When the random-alloy phase of Cr0.5Zr0.5N [Fm-3m] is calculated with r²SCAN, the enthalpy of formation is -1.28 eV/atom.
We ran r²SCAN on the random-alloy phase of LuHoGe2O7 [P4_12_12] and found that its enthalpy of formation is -2.85 eV/atom.
We ran r²SCAN+rVV10 on Si1 Te2 [P2_1/c] and found that its enthalpy of formation is -0.07 eV/atom.
When La2 Mo2 O7 [Pnnm] is calculated with r²SCAN+U, the enthalpy of formation is -2.85 eV/atom.
We ran r²SCAN on the random-alloy phase of Ba4Nb0.75Ta1.25O9 [P6_3/m] and found that its enthalpy of formation is -3.20 eV/atom.
We ran r²SCAN+rVV10 on Mn1 Mo1 Se4 [Cm] and found that its enthalpy of formation is -0.56 eV/atom.
When Ca2AtCl3 [C2/m] is calculated with r²SCAN+rVV10, the enthalpy of formation is -2.46 eV/atom.
When O3 Ru1 Sr1 [C222_1] is calculated with r²SCAN, the enthalpy of formation is -2.02 eV/atom.